Simulation summary

SnSe₂, 2D sheet / GGA-PBEsol / harmonic mean of the directional hole effective masses: 0.341 m_e